CuOY3 (Cmcm) by DFT-PBEsol => shear modulus G 43 GPa, Young's modulus 110 GPa
In6LaPt4 (I-42m) by r2SCAN+rVV10 => shear modulus G 56 GPa, Young's modulus 144 GPa